Relaxed structures from a DFT study of N on O's site near the interface of amorphous Al2O3 on amorphous InGaZn4O7

They can include metastable forms and reference structures, such as a clean host or a free molecule. Learned potentials proposed many of the starting structures, and made any amorphous part.

A periodic cell (Al104Ga22In22NO309Zn88, charge +1), relaxed in HSE06:
546
Lattice="11 11 0 -11 11 0 0 0 25.5228" pbc="T T T"
Zn 3.571 4.384 0.036
Al -7.378 12.344 0.036
Al 3.614 12.34 0.036
Zn 3.571 15.387 0.031
Zn 0.553 1.323 0.194
O -2.441 7.753 0.166
Zn 0.556 12.341 0.179
O -5.481 14.88 0.155
O 5.516 14.873 0.161
O -2.435 18.765 0.169
Al -0.308 4.575 0.331
Al -0.305 15.586 0.323
Zn 2.238 6.971 0.365
Zn -0.485 7.894 0.416
Zn -5.908 8.634 0.357
Zn 5.089 8.634 0.371
Zn 2.243 17.973 0.355
Zn -0.477 18.913 0.393
Ga -4.354 11.494 0.49
Ga 6.642 11.5 0.498
O -3.999 9.724 0.561
O 7.005 9.732 0.571
In -3.422 5.822 0.654
In -3.42 16.828 0.657
O -7.795 8.838 0.766
O 3.198 8.835 0.77
O 2.997 5.606 1.421
O -4.985 7.2 1.41
O 6.016 7.2 1.417
Zn -2.381 13.299 1.403
Zn 8.618 13.293 1.415
O 2.999 16.61 1.416
O -7.039 12.864 1.692
O 3.954 12.858 1.692
O -0.571 1.547 1.833
O -0.568 12.557 1.819
O -3.23 3.981 2.055
O -0.133 4.473 2.114
O 0.865 7.596 2.087
In -3.259 8.45 2.104
In 7.746 8.452 2.107
O -4.128 12.359 2.096
O 6.866 12.361 2.105
O -3.23 14.983 2.053
O -0.126 15.478 2.104
O 0.869 18.604 2.076
In -5.277 14.193 2.251
In 5.719 14.195 2.256
Zn 4.462 6.522 2.368
Zn 4.465 17.524 2.367
O -2.336 6.59 2.549
Zn 1.36 5.696 2.565
Zn -8.637 8.9 2.605
Zn 2.357 8.898 2.606
Zn 1.365 16.701 2.558
O -2.331 17.589 2.55
Zn -0.298 10.9 2.789
Zn 10.707 10.894 2.811
O -1.472 9.36 2.944
O -9.325 10.683 3.048
O 1.67 10.682 3.044
Ga -7.949 11.959 3.039
Ga 3.049 11.959 3.043
O -1.473 20.354 2.962
Zn 0.329 13.799 3.148
Zn 0.329 2.793 3.153
O -6.12 15.875 3.297
O 4.875 15.876 3.299
Zn -0.523 7.687 3.523
Zn -0.517 18.68 3.51
In -2.071 4.825 3.636
O -7.207 7.909 3.612
O 3.788 7.908 3.612
O -4.052 9.578 3.633
O 6.95 9.565 3.64
In -2.072 15.824 3.636
O 2.175 2.446 3.791
O -6.601 11.013 3.834
O 4.394 11.01 3.838
Zn -4.692 11.638 3.843
Zn 6.303 11.634 3.849
O 2.171 13.445 3.792
O 1.955 5.454 4.44
Zn -5.726 8.945 4.44
Zn 5.27 8.944 4.434
O -5.464 13.539 4.357
O 5.528 13.537 4.358
O 1.95 16.459 4.436
In 3.446 3.857 4.606
Ga -2.369 10.001 4.591
Ga 8.63 9.987 4.607
In 3.438 14.859 4.61
O -0.799 3.394 4.684
O -0.799 14.406 4.675
Zn -5.257 5.723 4.834
O 10.265 11.144 4.798
O -0.741 11.157 4.785
Zn -5.249 16.72 4.83
O 0.923 19.375 4.838
O 0.916 8.377 4.853
O -1.045 6.301 5.02
O -1.054 17.314 5.031
Zn 2.599 7.307 5.067
Zn 2.609 18.306 5.069
Zn -9.976 10.32 5.188
Zn 1.016 10.327 5.16
O -3.433 5.018 5.277
O -3.43 16.01 5.281
O -3.343 11.412 5.364
O 7.654 11.404 5.357
O -4.665 7.371 5.564
O 6.339 7.364 5.569
In 0.378 4.83 5.729
Zn -6.746 11.49 5.712
Zn 4.241 11.48 5.72
In 0.378 15.832 5.729
O -2.087 8.618 5.774
O -2.093 19.625 5.824
Ga -2.891 6.855 5.91
Zn 9.395 12.532 5.928
Ga -2.888 17.851 5.92
Zn -1.603 12.526 5.952
O 4.628 4.636 6.075
O 4.619 15.641 6.074
O -5.961 9.739 6.202
O 5.049 9.737 6.195
O -8.596 11.239 6.21
O 2.387 11.23 6.201
In -4.566 14.221 6.18
In 6.424 14.222 6.176
In -0.267 7.94 6.579
In -0.247 18.94 6.565
O 1.781 3.578 6.686
O 1.771 14.585 6.69
O 3.233 7.713 6.841
O 3.231 18.715 6.845
Zn -4.395 10.785 6.904
Zn 6.601 10.794 6.906
Zn 1.481 1.663 7.012
O -5.638 12.457 7.024
O 5.352 12.452 7.029
Zn 1.487 12.663 7.028
O 8.16 13.448 7.13
Zn -5.672 8.124 7.235
Zn 5.306 8.124 7.223
O -2.826 13.468 7.155
O 0.537 6.158 7.416
Zn -8.208 9.587 7.431
Zn 2.762 9.584 7.428
O 0.535 17.162 7.417
O 0.738 9.447 7.503
O 0.753 20.459 7.474
O -0.322 1.461 7.6
O -0.328 12.473 7.609
O -2.295 6.893 7.732
O -2.325 17.865 7.755
Zn 4.658 5.123 7.954
Zn 4.646 16.105 7.966
Zn 2.288 6.8 8.226
O -4.775 15.045 8.198
O 6.217 15.027 8.186
Zn 2.307 17.79 8.237
O -4.257 9.6 8.421
O 6.724 9.633 8.446
Zn -1.34 2.849 8.533
Ga 1.929 3.837 8.53
O -5.439 6.74 8.543
O 5.57 6.756 8.545
Ga 1.932 14.832 8.541
Zn 0.025 10.823 8.632
Zn -6.792 12.193 8.568
Zn 4.195 12.185 8.574
Zn -1.323 13.858 8.581
Zn 0.008 21.803 8.62
Zn -3.733 5.619 8.836
Zn 6.95 13.345 8.786
Zn -4.028 13.368 8.794
Zn -3.717 16.617 8.837
Zn -0.811 5.721 8.934
O -7.171 10.31 8.935
O 3.805 10.299 8.921
O 2.524 13.121 8.911
Zn -0.787 16.705 8.932
O -8.447 13.148 8.951
O 3.09 5.119 9.112
In 8.279 8.498 9.129
O 3.083 16.116 9.122
In -2.682 8.5 9.16
O -2.254 4.448 9.331
O 0.356 4.018 9.416
O 0.358 15.009 9.441
O -2.248 15.462 9.408
O -1.513 10.135 9.68
O 9.486 10.088 9.696
O 2.33 7.731 9.858
O -5.34 12.407 9.918
O 5.646 12.388 9.936
O 2.366 18.733 9.866
Zn -5.322 10.215 10.052
Zn 5.667 10.254 10.088
O -2.488 13.047 10.114
O 8.523 13.012 10.056
O -0.621 7.137 10.249
O -9.849 10.949 10.223
O 1.137 10.977 10.257
O -0.534 18.092 10.256
O -3.499 7.077 10.417
Zn -5.503 7.274 10.401
Zn 5.484 7.317 10.381
O -3.498 18.08 10.448
In -8.168 9.612 10.694
In 2.806 9.619 10.678
Ga 8.544 11.349 10.816
Ga -2.466 11.358 10.808
Ga 1.019 7.285 11.028
In -8.914 12.675 10.982
In 2.102 12.696 10.995
Ga -2.625 3.649 11.086
Zn 3.419 5.148 11.148
Ga 1.097 18.245 11.062
O 4.721 8.857 11.245
Ga -2.606 14.661 11.168
Zn 3.457 16.093 11.226
O -6.26 8.848 11.252
O -3.827 10.313 11.305
Zn 0.35 4.391 11.372
Zn -0.249 10.003 11.392
O 7.16 10.352 11.356
Ga -5.58 13.401 11.422
Ga 5.365 13.45 11.398
O 6.561 14.873 11.354
Zn 0.361 15.406 11.411
Zn -0.207 20.979 11.374
O 3.669 14.17 11.512
O -4.423 14.873 11.467
O -7.261 14.218 11.612
Zn -2.067 6.962 11.75
Zn -1.971 17.94 11.668
O -1.458 4.907 11.826
O 3.427 11.305 11.834
O 4.882 6.159 11.935
O -7.633 11.31 11.87
O -1.451 15.948 11.905
O 1.646 5.785 12
O -6.079 6.139 11.951
O 1.15 8.822 12.024
O 1.153 19.795 12.039
O 1.693 16.757 12.06
O 0.702 2.656 12.16
O -1.27 11.431 12.184
O 9.774 11.39 12.164
O 0.67 13.654 12.168
Zn -4.527 16.421 12.65
O -1.64 8.671 12.65
O -1.664 19.541 12.726
Zn -4.565 5.276 12.779
O 8.409 13.569 12.845
Zn -6.264 7.852 12.982
Zn 4.669 7.881 12.982
Zn -3.285 9.621 13.019
Zn 7.709 9.555 13.02
O -5.322 12.397 13.013
O -2.596 13.636 12.988
Ga -0.85 1.956 13.123
O 5.582 12.609 13.138
Ga -0.865 12.966 13.16
Al -6.896 11.546 13.432
Al 4.064 11.515 13.432
O -3.038 6.236 13.605
Zn -0.016 8.632 13.674
Zn -6.904 14.456 13.655
Zn -0.001 19.55 13.692
Zn -1.407 5.222 13.767
O -3.152 17.069 13.778
Al 1.85 6.126 13.941
O 2.938 7.535 13.862
Zn -1.389 16.275 13.859
O 3.014 18.537 13.878
Al 2.023 17.067 14.025
O 0.083 6.684 14.125
O -4.646 8.334 14.128
O 6.301 8.329 14.098
Ga 7.091 13.378 14.105
Zn 4.292 14.226 14.074
Zn 1.536 2.615 14.178
O 2.548 4.487 14.206
Ga -3.976 13.225 14.168
Zn 1.534 13.697 14.153
O 2.735 15.43 14.24
O 3.144 12.651 14.299
O -7.739 12.769 14.289
O 6.183 15.037 14.338
O 0.238 17.651 14.27
O 0.189 1.188 14.383
O -0.584 3.649 14.375
O -6.78 10 14.366
O 4.193 9.969 14.362
O 0.166 12.234 14.431
O -0.44 14.757 14.427
O 7.2 10.633 14.604
O -3.786 10.676 14.632
N -5.229 14.618 14.704
O 1.229 20.598 14.832
Al -8.144 8.918 14.949
O 1.216 9.615 14.873
Al -3.411 7.308 14.982
Al 2.827 8.888 14.973
Al -3.499 18.324 15.004
Al -5.201 9.748 15.263
Al 5.774 9.772 15.267
Al -10.637 10.968 15.554
Al 0.353 11.003 15.585
O -1.869 7.782 15.839
O -3.158 12.859 15.849
O 7.789 12.871 15.754
O 1.616 6.077 15.9
O -2.027 18.806 15.874
O 4.241 5.594 16.023
Al -0.044 6.768 15.97
O -1.295 10.396 15.984
O 9.711 10.405 15.978
Al -2.874 11.158 16.047
Al 8.122 11.165 15.977
O -5.916 14.154 15.99
O 4.389 16.682 16.017
O 1.896 17.027 16.007
Al -0.353 3.743 16.087
Al 2.662 4.636 16.076
Al -0.192 14.81 16.136
Al 2.998 15.423 16.149
Al 5.906 15.736 16.056
Al 0.275 17.718 16.083
O 1.408 3.286 16.222
O 4.578 14.225 16.158
Al -5.087 15.879 16.153
O -4.368 17.486 16.246
O -4.096 6.324 16.257
O 1.519 14.261 16.274
O -1.012 5.378 16.52
O 3.187 8.347 16.604
O -7.812 8.421 16.595
O -5.623 11.11 16.566
O 5.313 11.158 16.562
O -4.59 8.858 16.697
O 6.404 8.944 16.716
O -0.801 16.456 16.654
O -3.651 4.094 17.009
Al -1.262 8.965 17.013
O -10.016 11.553 17.003
O -3.527 15.26 16.986
Al -1.293 19.935 16.975
O 0.31 8.165 17.092
O 0.863 11.57 17.085
Al -6.019 12.732 17.097
Al 4.821 12.772 17.12
O 0.333 19.207 17.071
O -1.175 2.806 17.253
O -1.132 13.965 17.28
Al 3.502 17.484 17.395
Al 1.652 2.028 17.478
Al -2.541 5.359 17.516
Al 3.572 6.478 17.463
Al 1.622 13.006 17.547
Al 7.932 13.473 17.547
Al -2.991 13.609 17.518
Al -2.312 16.357 17.633
O 7.733 11.064 17.733
Al -4.588 7.437 17.815
Al 6.446 7.479 17.817
Al 1.904 8.589 17.838
O -3.259 10.934 17.774
O -7.638 12.6 17.848
Al 1.934 19.666 17.843
O 2.99 4.706 17.865
O 3.079 15.721 17.934
Al -4.901 10.203 17.999
Al 6.084 10.26 17.987
O 3.276 12.509 17.95
O 6.139 13.3 18.226
O -4.781 13.385 18.22
O -5.983 6.54 18.433
O 5.071 6.5 18.449
O -3.234 6.594 18.595
O 2.453 7.162 18.648
O -3.175 17.601 18.554
O 2.423 18.198 18.623
O -1.507 9.413 18.702
O -1.544 20.43 18.667
O 2.202 10.001 18.817
O -8.753 10.073 18.816
O 1.109 2.917 18.897
O 1.107 13.942 18.944
Al -0.816 3.064 19.092
O -1.835 4.572 19.064
O -5.053 8.801 19.082
O 5.97 8.806 19.075
O -2.182 12.884 19.059
O 8.765 12.906 19.136
Al -0.776 14.06 19.133
Al 3.318 11.298 19.239
Al -7.654 11.401 19.208
O -1.795 15.575 19.182
Al -2.054 11.126 19.254
O 5.078 11.103 19.336
Al 8.935 11.144 19.251
O -5.894 11.163 19.295
Al 2.491 4.16 19.448
Al 2.519 15.188 19.492
Al -5.245 14.106 19.74
Al 5.735 14.091 19.727
O -4.547 4.682 20.058
O 1.155 5.266 20.075
Al -2.803 5.604 20.149
Al -5.806 5.923 20.079
Al 5.21 5.925 20.117
Al -0.982 8.477 20.082
O -7.054 14.114 20.07
O 3.943 14.111 20.111
O -4.526 15.695 20.082
O 1.141 16.292 20.073
O 0.739 19.436 20.107
Al -0.991 19.526 20.066
O 0.744 8.383 20.151
O 10.674 11.251 20.241
Al -2.814 16.642 20.186
Al 2.047 6.934 20.35
O -0.324 11.238 20.27
Al 2.032 17.957 20.331
Al 1.177 10.123 20.417
Al -9.8 10.166 20.393
O -1.653 6.972 20.475
O -1.667 18.02 20.479
O 3.584 5.575 20.64
Al -5.973 8.634 20.582
Al 5.046 8.644 20.58
O -3.246 10.809 20.565
O 7.745 10.79 20.559
O 3.571 16.58 20.638
O 2.448 11.386 20.779
O -8.544 11.459 20.756
O -0.446 3.017 20.922
Al 6.099 11.341 20.87
Al -4.897 11.353 20.86
O -7.698 8.336 20.977
O 3.322 8.322 20.983
O -0.454 14.008 20.961
O -5.153 7.153 21.193
O 5.872 7.164 21.198
O -5.116 13.071 21.153
O 5.898 13.061 21.151
Al 0.595 4.333 21.426
Al 0.574 15.355 21.424
O -1.48 9.172 21.649
O -5.716 9.996 21.644
Al -0.255 1.418 21.657
O 5.301 9.98 21.67
Al -0.245 12.405 21.68
O -1.465 20.203 21.651
Al -6.785 13.647 21.838
Al 4.254 13.628 21.848
O 2.224 3.73 22.043
O -2.62 5.526 22.024
O 2.189 14.756 22.042
O -2.627 16.57 22.041
O 1.846 6.619 22.142
O 1.832 17.642 22.133
Al -1.973 7.274 22.194
Al -2.592 10.479 22.228
Al 8.401 10.484 22.229
Al -1.965 18.313 22.201
O -10.041 10.087 22.326
O 0.946 10.061 22.355
Al 3.296 5.328 22.514
O -1.761 12.116 22.527
O 9.233 12.127 22.512
Al 3.284 16.332 22.506
Al -8.647 11.327 22.555
Al 2.352 11.303 22.571
Al -8.026 8.066 22.745
Al 2.986 8.059 22.752
O 3.956 12.139 22.763
O -7.048 12.154 22.762
O -6.277 15.084 22.808
O 4.713 15.075 22.819
O 1.064 1.615 22.923
O 1.08 12.602 22.932
O -0.196 4.783 22.959
O -3.367 7.914 23.009
O 7.636 7.952 23.01
O -4.164 11.321 22.985
O 6.838 11.32 22.995
O -0.217 15.823 22.953
Al -5.028 7.207 23.083
Al 5.984 7.221 23.094
O -6.792 6.823 23.159
O 4.222 6.821 23.163
Al -2.035 4.565 23.339
O -0.559 7.473 23.268
Al -2.04 15.589 23.342
O -0.555 18.507 23.274
Al -0.385 9.291 23.363
Al -5.935 10.569 23.375
Al 5.067 10.562 23.388
O -3.435 14.381 23.391
O 7.559 14.372 23.402
Al -0.374 20.325 23.351
O 3.256 9.84 23.483
O -7.746 9.851 23.475
Al -3.1 12.658 23.538
Al 7.903 12.653 23.547
Al 0.822 17.356 23.645
Al 0.828 6.341 23.652
Al 1.645 3.255 23.774
Al 1.652 14.259 23.765
O -2.038 9.933 23.889
O 8.97 9.955 23.893
Al -4.951 15.215 23.995
Al 6.044 15.208 24
O 2.281 5.077 24.081
O -5.246 8.866 24.073
O 5.755 8.866 24.092
O 2.278 16.087 24.08
O -4.469 5.87 24.215
O 1.942 7.857 24.213
O -4.454 16.877 24.213
O 1.939 18.871 24.213
Al -3.303 8.879 24.545
Al 7.705 8.9 24.555
O -7.983 13.729 24.759
O 3.013 13.729 24.761
Al -8.872 9.576 24.995
Al 2.116 9.565 24.997
O 0.394 3.15 25.1
O -1.918 4.737 25.117
O 0.297 9.523 25.071
O -5.952 11.41 25.072
O 5.045 11.408 25.08
O 0.389 14.162 25.079
O -1.921 15.743 25.121
O 0.307 20.554 25.059
O -2.986 12.472 25.261
O 8.017 12.469 25.27
O 0.35 6.141 25.416
O 0.347 17.154 25.41
O -8.819 11.317 25.518
O 2.171 11.312 25.506
